We ran ωB97X-D3(BJ) on the oxidative addition reaction IrCl(CO)₂ + HCl → IrHCl₂(CO)₂ in the gas phase and found that its activation entropy at 298 K and 1 bar (from separated reactants, singlet path) is -148.5 J/(mol K) and its zero-point contribution to the activation enthalpy (from separated reactants, singlet path) is 0.1 kJ/mol. We ran ωB97X-D3(BJ) on the gas-phase reaction HfCl4 + Si(OOH)(OSiH3)3 → Hf(OOSi(OSiH3)3)Cl3 + HCl (second reactant: a molecular model of a hydroperoxide; surface modeled: silica) (remark: another of the model's groups binds in the highest saddle, which may lie too low) and found that its activation entropy at 298 K and 1 bar (from separated reactants, singlet path) is -198.2 J/(mol K) and its zero-point contribution to the activation enthalpy (from separated reactants, singlet path) is -9.1 kJ/mol. When the gas-phase oxidative addition IrCp(CO) + SiH2Cl2 → Ir(SiH2Cl)CpCl(CO) is calculated with ωB97X-D3(BJ), the activation entropy at 298 K and 1 bar (from separated reactants, triplet path) is -180.0 J/(mol K) and the zero-point contribution to the activation enthalpy (from separated reactants, triplet path) is 0.8 kJ/mol. When the gas-phase silylation reaction WCl<sub>5</sub> + SiHCl<sub>3</sub> → W(SiCl<sub>3</sub>)Cl<sub>4</sub> + HCl is calculated with ωB97X-D3(BJ) (ωB97X-V for some structures), the activation entropy at 298 K and 1 bar (from separated reactants, doublet path) is -161.5 J/(mol K) and the zero-point contribution to the activation enthalpy (from separated reactants, doublet path) is -7.0 kJ/mol. When the gas-phase silylation Ru(C2H5)Cp(CO)2 + Si2H6 → Ru(SiH3)Cp(CO)2 + SiH3CH2CH3 is calculated with ωB97X-D3(BJ), the activation entropy at 298 K and 1 bar (from separated reactants, singlet path) is -186.3 J/(mol K) and the zero-point contribution to the activation enthalpy (from separated reactants, singlet path) is 6.0 kJ/mol. When the gas-phase reaction MoF6 + Si(NH2)4 → Mo(NHSi(NH2)3)F5 + HF (second reactant: a molecular model of an amino group; surface modeled: silicon nitride) is calculated with ωB97X-D3(BJ), the activation entropy at 298 K and 1 bar (from separated reactants, singlet path) is -153.2 J/(mol K) and the zero-point contribution to the activation enthalpy (from separated reactants, singlet path) is -3.8 kJ/mol. We ran ωB97X-D3(BJ) on the gas-phase reaction HfI4 + Si(OH)(OSiH3)3 → Hf(OH)I3 + SiI(OSiH3)3 (second reactant: a molecular model of a lone silanol; surface modeled: silica) (remark: another of the model's groups binds in the highest saddle, which may lie too low) and found that its activation entropy at 298 K and 1 bar (from separated reactants, singlet path) is -243.6 J/(mol K) and its zero-point contribution to the activation enthalpy (from separated reactants, singlet path) is 7.4 kJ/mol. We ran ωB97X-D3(BJ) on the gas-phase reaction Ru(C2H5)Cp(CO)2 + Si(NH2)4 → Ru(NHSi(NH2)3)(C2H5)(CO)2 + CpH (second reactant: a molecular model of an amino group; surface modeled: silicon nitride) (remark: another of the model's groups binds in the highest saddle, which may lie too low) and found that its activation entropy at 298 K and 1 bar (from separated reactants, singlet path) is -200.4 J/(mol K) and its zero-point contribution to the activation enthalpy (from separated reactants, singlet path) is -4.6 kJ/mol. We ran ωB97X-D3(BJ) on the gas-phase reaction SiCl(CH3)3 + C6H5OH → Si(CH3)3(OC6H5) + HCl (second reactant: a molecular model of a phenolic hydroxyl; surface modeled: an oxidised carbon mask, or a resist) and found that its activation entropy at 298 K and 1 bar (from separated reactants, singlet path) is -181.6 J/(mol K) and its zero-point contribution to the activation enthalpy (from separated reactants, singlet path) is 4.7 kJ/mol. When the gas-phase ligand exchange Pt(acac)2 + BH3 → PtH(acac) + BH2OC(CH3)(CHC(CH3)(O)) (acac: acetylacetonate) is calculated with ωB97X-D3(BJ), the activation entropy at 298 K and 1 bar (from separated reactants, singlet path) is -145.6 J/(mol K) and the zero-point contribution to the activation enthalpy (from separated reactants, singlet path) is 12.6 kJ/mol. When the gas-phase reaction HfCp2Cl2 + cyclo[CH2SiH2CH2SiH2] → Hf(CH2SiH2CH2SiH2Cl)Cp2Cl (second reactant: a molecular model of a carbosilane ring of two Si; surface modeled: a low-k organosilicate) is calculated with ωB97X-D3(BJ) (remark: another of the model's groups binds in the highest saddle, which may lie too low), the activation entropy at 298 K and 1 bar (from separated reactants, singlet path) is -199.3 J/(mol K) and the zero-point contribution to the activation enthalpy (from separated reactants, singlet path) is 7.4 kJ/mol. We ran ωB97X-D3(BJ) on the bimolecular gas-phase exchange WCl<sub>6</sub> + Al(C<sub>2</sub>H<sub>5</sub>)<sub>3</sub> → W(C<sub>2</sub>H<sub>5</sub>)Cl<sub>5</sub> + Al(C<sub>2</sub>H<sub>5</sub>)<sub>2</sub>Cl and found that its activation entropy at 298 K and 1 bar (from separated reactants, singlet path) is -204.9 J/(mol K) and its zero-point contribution to the activation enthalpy (from separated reactants, singlet path) is 9.9 kJ/mol. We ran ωB97X-D3(BJ) on the gas-phase addition MoO2(acac)2 + SiH4 → MoH(O)(SiH3O)(acac)2 (acac: acetylacetonate) and found that its activation entropy at 298 K and 1 bar (from separated reactants, singlet path) is -152.6 J/(mol K) and its zero-point contribution to the activation enthalpy (from separated reactants, singlet path) is 8.7 kJ/mol. We ran ωB97X-D3(BJ) on the gas-phase protolysis Ir(acac)(CO)2 + HCOOH → Ir(HCOO)(CO)2 + Hacac (Hacac: acetylacetone (enol), acac: acetylacetonate) and found that its activation entropy at 298 K and 1 bar (from separated reactants, singlet path) is -162.5 J/(mol K) and its zero-point contribution to the activation enthalpy (from separated reactants, singlet path) is -8.9 kJ/mol. When SiHCl<sub>3</sub> + CH<sub>3</sub>OH → SiCl<sub>3</sub>OCH<sub>3</sub> + H<sub>2</sub> (gas-phase protonolysis) is calculated with ωB97X-D3(BJ), the activation entropy at 298 K and 1 bar (from separated reactants, singlet path) is -157.6 J/(mol K) and the zero-point contribution to the activation enthalpy (from separated reactants, singlet path) is -5.4 kJ/mol. When the bimolecular gas-phase exchange WF<sub>6</sub> + SiH<sub>2</sub>I<sub>2</sub> → WF<sub>5</sub>I + SiH<sub>2</sub>FI is calculated with ωB97X-D3(BJ), the activation entropy at 298 K and 1 bar (from separated reactants, singlet path) is -172.4 J/(mol K) and the zero-point contribution to the activation enthalpy (from separated reactants, singlet path) is 4.7 kJ/mol. When the gas-phase reaction Ru(C2H5)Cp(CO) + SiF(OH)(OSiH3)2 → RuH(OSiF(OSiH3)2)(C2H5)Cp(CO) (second reactant: a molecular model of a silanol beside a fluoride; surface modeled: silica) is calculated with ωB97X-D3(BJ), the activation entropy at 298 K and 1 bar (from separated reactants, singlet path) is -215.1 J/(mol K) and the zero-point contribution to the activation enthalpy (from separated reactants, singlet path) is -1.3 kJ/mol. When the gas-phase abstraction pathway from Al(CH<sub>3</sub>)<sub>3</sub> + OH to Al(CH<sub>2</sub>)(CH<sub>3</sub>)<sub>2</sub> + H<sub>2</sub>O is calculated with ωB97X-D3(BJ), the activation entropy at 298 K and 1 bar (from separated reactants, doublet path) is -144.5 J/(mol K) and the zero-point contribution to the activation enthalpy (from separated reactants, doublet path) is 0.9 kJ/mol. We ran ωB97X-D3(BJ) on the gas-phase reaction Al(CH3CH(CH3)O)(CH3)2 + Si(OOH)(OSiH3)3 → Al(OOSi(OSiH3)3)(CH3CH(CH3)O)(CH3) + CH4 (second reactant: a molecular model of a hydroperoxide; surface modeled: silica) (remark: another of the model's groups binds in the highest saddle, which may lie too low) and found that its activation entropy at 298 K and 1 bar (from separated reactants, singlet path) is -279.1 J/(mol K) and its zero-point contribution to the activation enthalpy (from separated reactants, singlet path) is 3.6 kJ/mol. We ran ωB97X-D3(BJ) on the gas-phase silylation Mo((CH3)3CN)2(N(CH3)2)2 + Si2H6 → Mo((CH3)3CN)2(N(CH3)2)(SiH3) + SiH3N(CH3)2 and found that its activation entropy at 298 K and 1 bar (from separated reactants, singlet path) is -234.8 J/(mol K) and its zero-point contribution to the activation enthalpy (from separated reactants, singlet path) is 15.9 kJ/mol. We ran ωB97X-D3(BJ) on SiH<sub>2</sub>I<sub>2</sub> + CH<sub>3</sub>OH → SiH<sub>2</sub>IOCH<sub>3</sub> + HI (gas-phase protonolysis) and found that its activation entropy at 298 K and 1 bar (from separated reactants, singlet path) is -164.2 J/(mol K) and its zero-point contribution to the activation enthalpy (from separated reactants, singlet path) is 5.5 kJ/mol. We ran ωB97X-D3(BJ) on the gas-phase ligand exchange Cu(dmap)2 + AlH3 → CuH(dmap) + AlH2(dmap) (dmap: 1-dimethylamino-2-propoxide) and found that its activation entropy at 298 K and 1 bar (from separated reactants, doublet path) is -176.3 J/(mol K) and its zero-point contribution to the activation enthalpy (from separated reactants, doublet path) is 16.0 kJ/mol. When the gas-phase reaction CH3CH2OH + cyclo[NHSiH2NHSiH2] → CH3CH2OSiH2NHSiH2NH2 (second reactant: a molecular model of a silazane ring of two Si; surface modeled: silicon nitride) is calculated with ωB97X-D3(BJ) (remark: a structure keeps a stray imaginary mode), the activation entropy at 298 K and 1 bar (from separated reactants, singlet path) is -176.7 J/(mol K) and the zero-point contribution to the activation enthalpy (from separated reactants, singlet path) is 2.6 kJ/mol. When MoO<sub>2</sub>F<sub>2</sub> + BCl<sub>3</sub> → MoO(BCl<sub>2</sub>O)ClF<sub>2</sub> (addition, gas phase) is calculated with ωB97X-D3(BJ), the activation entropy at 298 K and 1 bar (from separated reactants, singlet path) is -161.4 J/(mol K) and the zero-point contribution to the activation enthalpy (from separated reactants, singlet path) is 1.3 kJ/mol.